DFT results

[HSE06+D3(BJ)] HfTiVSe6 (Cm, No. 8), -1.5% uniaxial strain along [010]: largest spin moment on one atom = 1.727 μB
[MACE-MPA-0 (machine-learned potential)] CoGaGe (P4/nmm, No. 129), -1.2% biaxial strain in the (001) plane: energy relative to the unstrained cell = 2.734 meV/atom, mean in-plane stress, positive in tension = -2.607 GPa